First-principles data

crystal, space group, system, theory, remark, result
WSi₂, "I4/mmm, #139", interstitial Au (Auᵢ) diffusion, RPBE on r²SCAN geometries, not checked against measurements; may not be converged with the cell's size, "formation energy of the highest transition state for Au migration, referenced to bulk Au 7.63 eV"
MoSi₂, "I4/mmm, #139", interstitial Na (Naᵢ) diffusion, PBEsol on r²SCAN geometries, not checked against measurements; may not be converged with the cell's size, "formation energy of the highest transition state for Na migration, referenced to bulk Na 9.77 eV"
Hf, "P6₃/mmc, #194", interstitial Cu (Cuᵢ) diffusion, r2SCAN meta-GGA, not checked against measurements; a lower path may be missing, "formation energy of the highest transition state for Cu migration, referenced to bulk Cu 2.61 eV"
Ta, "P4₂/mnm, #136", interstitial Co (Coᵢ) diffusion, optB86b-vdW on r²SCAN geometries, not checked against measurements, "formation energy of the highest transition state for Co migration, referenced to bulk Co 2.27 eV"